First-principles data

Calculations on Cs₂NaAs (100) [Cmcm] with r²SCAN+rVV10 yield an ionization energy of 2.03 eV.
With r²SCAN+U+rVV10, we obtain for LiCa2Mg12Ni4AlO20 [Cm] a mean atomic volume of 9.5 Å^3/atom.
Calculations on Ge-site Ga in AgInGeSe₂S₂ [C2] with r²SCAN, against HSE06's band edges yield a donor transition level below the conduction band minimum of 1.78 eV, an acceptor energy level EA measured from the top of the valence band of 0.52 eV, a min(ET − EV, EC − ET) for the deepest defect level of 0.52 eV, a peak position of the acceptor luminescence band of 1.52 eV and a classical capture barrier height in the configuration coordinate diagram of 2.10 eV.
With r²SCAN+rVV10, we obtain for HZO (100) [P4̄m2] a surface formation energy of 1.76 J m⁻².
With r²SCAN, we obtain for Zr₂CoAl₃ [P6₃/mmc] a formation enthalpy of -0.56 eV per atom.
With r²SCAN, we obtain for Ag₂Sn₅Te₇ [P1̄] a formation enthalpy of -0.21 eV per atom.
With PBEsol, we obtain for the (001) surface of KBaPt3AuTl2In2 [Pm] a surface formation energy of 0.63 J m⁻².
With r²SCAN+rVV10, we obtain for Ni12Sb3As2 [P2/m] a volumetric mass density of 9.26 g/cm3, a decomposition energy (negative if stable) of 28 meV atom⁻¹, an E_coh of 4.48 eV per atom and a Fermi-level density of states of 0.58 per eV per atom.
Calculations on CrB-type scandium monosilicide (010) with r²SCAN (remark: on (010), next to Sc and Si) yield a r2SCAN activation energy for H₂ dissociation from the gas phase of 0.48 eV, a dissociation barrier of adsorbed H₂ (r2SCAN) of 0.67 eV and an energy of the H₂ dissociation transition state with the r2SCAN functional of 0.48 eV.
With r²SCAN, we obtain for NaCa₃Hf₄N₈ [R3̄m] a shear modulus G of 118 GPa and a Young's modulus of 288 GPa.
Experiment gives Mg2Si2O6 (enstatite, Pbca) a formation enthalpy of -3089.4 kJ/mol (298 K). Calculations on magnesium metasilicate [Pmma] with r²SCAN yield a formation enthalpy of -2.96 eV per atom.
Calculations on CuSi₂N₃ (100) [Cmc2₁] with r²SCAN yield an ionization energy of 5.56 eV.